* Nb<sub>2</sub>W in P-3m1: DFT (LDA) (remark: without LO-TO splitting) highest phonon wavenumber at q = 0 (without LO–TO splitting) 229 cm⁻¹
* InGaAl2N4 in Ama2: DFT-PBE configurational energy (I-4 ordering taken as zero) 3.330 meV/atom
* SnSSe in C2/m, +2% uniaxial strain along [010]: DFT (LDA) total energy per atom referenced to zero strain 2.773 meV/atom, uniaxial stress (tension positive) 1.894 GPa
* NNbTa in Cm, uniaxial strain ∥ [100]: +0.8%: DFT-r2SCAN cell volume per atom 13.4 Å^3/atom